Simulation summary

Crystal, Space group, Case, Method, Remark, Result
A-La₂O₃, -, "defect pair of H at an interstitial site and interstitial O, charge 0, spin 1/2, about Cs symmetry, nucleus: La with 8 O at 2.34 to 3.02 Å, 2.39 Å from the atom with the most spin", hybrid DFT (HSE06), this charge is never the stable one, integrated spin magnetization in the atom's Voronoi volume -0.009 electrons; site-projected net spin of p character (PAW sphere) -0.001 electrons; Nd↑ − Nd↓ in the atom's PAW sphere -0.005 electrons; f-orbital spin population in the atom's PAW sphere -0.001 electrons
substitutional nitrogen impurity on a host site 3.9 Å below the stepped (101̄5) face of ruthenium, -, N relaxes off the site, rev-vdW-DF2, -, signed vertical distance of N above the clean slab's top atoms -2.22 angstrom; Δr(N) relative to the lattice site 2.00 angstrom; d_min(N–Ru) 1.96 angstrom; Bader effective charge of N -0.96 e; maximum atomic displacement d_max in the host 0.21 angstrom
"Si(100)-(2×1), with one Cl on each dimer atom", -, "etch step (*Si)2GeCl2 → the surface without it + GeCl2(g) (GeCl2 leaving; once the site has reacted with 1 Cl2; Ge in place of the reacting Si atom), 1.18 nm² cell", HSE06-D3(BJ)//r²SCAN+rVV10, r2SCAN+rVV10 missed its lab check on desorption; includes the strain of a crowded layer, net reaction energy after product desorption 0.98 eV; reaction energy of the product desorption step 0.54 eV
S at the Σ13 (431)[1̄11] symmetric tilt grain boundary in fcc Cu, -, "substituting on the most compressed Cu site, one solute atom per 0.98 nm²", DFT (r2SCAN), this method missed its lab check, "solute segregation energy, referenced to a substitutional site in bulk Cu (negative values favour segregation) -0.14 eV"
"silanol-terminated alpha-quartz SiO₂(0001) (9.7 OH nm⁻², all geminal)", -, "ordered monolayer of the silanetriol C12H28O3Si (O-H* + R-Si(OH)3 → O-Si(OH)2R* + H2O, R = dodecyl), 4.87 molecules per nm², 1 per cell", r²SCAN+rVV10 on rev-vdW-DF2 geometries, not checked against measurements; the silanes aren't cross-linked; includes a rearrangement of the surface, "ΔE_rxn per molecule (vs uncoated surface + gas, negative if favourable) -1.55 eV"
a-InGaZnO₄ at a low density of 4.75 g/cm³, -, "O atom (neighbours Ga at 1.85 Å (which has 4 O), In at 2.11 Å (5 O), In at 2.12 Å (6 O)), defect-free, quenched sample 8", DFT (r2SCAN), not checked against measurements; a learned potential made the glass, initial-state chemical shift of the O 1s binding energy from its mean in the defect-free film -0.17 eV
4H-SiC, -, "Zn atom occupying a C lattice site, 4H polytype, hexagonal (h) C site, charge -1, 1 unpaired electron, no free-carrier scattering, 1e20 defects/cm³", r²SCAN + T-matrix and Boltzmann transport, "this method missed its lab check on dopants that give free carriers; the defect's scattering is probably a little low; leaves out scattering by the defect's spin or reorientation; rough, as its electronic state depends on the k-points", "average phonon-defect relaxation rate 1/τ at 2 THz, force-constant change only 2.7 ns⁻¹; average phonon-defect relaxation rate 1/τ at 3 THz, force-constant change only 21 ns⁻¹; average phonon-defect relaxation rate 1/τ at 4 THz, force-constant change only 130 ns⁻¹; average phonon-defect relaxation rate 1/τ at 6 THz, force-constant change only 220 ns⁻¹; average phonon-defect relaxation rate 1/τ at 8 THz, force-constant change only 240 ns⁻¹; average phonon-defect relaxation rate 1/τ at 12 THz, force-constant change only 140 ns⁻¹"
isolated Pd⁰–Ag⁰ atom pair, -, lowest electronic state found, scalar-relativistic r²SCAN, -, energy of the second-lowest electron configuration found relative to the lowest at r = 2.2 Å 0.46 eV; energy of the second-lowest electron configuration found relative to the lowest at r = 2.4 Å 0.50 eV
gas-phase ion-pair formation e⁻ + Li(MeCp) → Li⁺ + MeCp⁻ + e⁻, -, -, CCSD(T)//ωB97X-D3(BJ), not checked against measurements, 0 K thermochemical threshold energy 7.28 eV
isolated slab with 16 metal-atom layers built from bulk ferroelectric Pca21 HfO₂ in the (101) orientation, -, "polar axis c, bare, faces named by its polarization as cut", LDA on r²SCAN+rVV10 geometries, "not checked against measurements; the film left that phase as it relaxed, and what it became depends on the search; the phase may yet survive in DFT; a lower form may have been missed", slab energy in excess of the bulk crystal divided by the total area of both surfaces 2.326 J/m2; energy with respect to the bulk monoclinic (P21/c) phase 378.8 meV per cation; vacuum-level shift on going from the negatively to the positively polarised face -0.24 eV
gas-phase negative ion formation via e⁻ + RuI₂ → RuI⁻ + I, -, -, CCSD(T)//ωB97X-D3(BJ), not checked against measurements, 0 K thermochemical threshold energy 1.07 eV
a-InGaO (In:Ga = 1:1), -, "O atom (bonded to 1 In and 2 Ga; 2.78 Å from the defect) at an O vacancy holding one H (charge +1; as H on metal; the missing O was bonded to 3 In; nearest metals In at 2.0 Å, In at 2.1 Å, In at 2.5 Å, Ga at 3.2 Å and In at 3.5 Å)", DFT (r2SCAN), "not checked against measurements; a learned potential made the glass; without the cell's charged background, about 0.2 eV higher per unit of positive charge; with the core hole its sign may differ", initial-state chemical shift of the O 1s binding energy from its mean in the defect-free film 0.67 eV; initial-state oxygen 1s core-electron binding energy minus that of the same atom without the defect 0.33 eV
gas-phase reaction e + OsBr₂ → OsBr + Br⁺ + 2e, -, -, r²SCAN-D4//ωB97X-D3(BJ), "not checked against measurements; includes a large, rough spin-orbit shift", 0 K thermochemical threshold energy 15.24 eV
gaseous SnFI⁺, -, "doublet, cation of: fluoroiodotin", ωB97X-D3(BJ), -, Sn–F interatomic distance 1.912 angstrom; Sn–I interatomic distance 2.928 angstrom; θ_F-Sn-I 77 °
hexagonal HfCl₃, "P6₃/mcm, hexagonal", -, r²SCAN+rVV10//rev-vdW-DF2, has imaginary modes; open d shells are described poorly without a U; only collinear orders in a small cell were searched, total magnetization per formula unit 0.17 μ_B; maximum on-site magnetic moment 0.13 μ_B
interfacial Mo in the Cu(111)/Si₃N₄(0001) coincidence interface (beta polymorph of Si₃N₄), -, "one solute atom per 0.50 nm², matched at 9:1 surface cells, rotated by 0°, Si3N4 strained by -0.3% and -0.3%", RPBE, "the same calculation in r2SCAN missed its lab check; an idealized interface, with no sites tried inside the Si3N4; the conductor would break within itself first; the fracture surfaces are metastable; includes a transfer of charge that parted faces wouldn't have", "ΔW_sep per solute atom (Rice-Wang), solute on the Si₃N₄ fracture surface, negative for embrittlement 0.08 eV"